amorphous SiO2 with 4.1 OH/nm², MoO2Cl2 adsorbed on a full inhibitor layer of dichlorodimethylsilane (bound by SiMe2Cl2 + H* → SiC2H6Cl* + HCl; 2.8 per nm²), less one molecule per cell,, A = 1.45 nm² per cell / transition-state theory on HSE06-D3(BJ)//r2SCAN+rVV10 (remark: not checked against measurements; one patch of a glass that a learned potential made; the slab has a lower form; with estimated vibrations) / Arrhenius desorption activation energy of the intact molecule at 400 °C: 0.80 eV / log10(k_des/s⁻¹) for molecular desorption at 250 °C: 9.9 / log10(k_des/s⁻¹) for molecular desorption at 400 °C: 11.6 / log10(k_des/s⁻¹) for molecular desorption at 550 °C: 12.7